| Crystal | Symmetry | System | Functional | Remark | Computed largest eigenvalue gap in the neighborhood of the Fermi level [eV] |
|---|---|---|---|---|---|
| γ-copper molybdate | P-1, No. 2 | Ag_Cu (site 2 of 3), 1 out of 6 | DFT (PBEsol) | doubtful | 0.765 |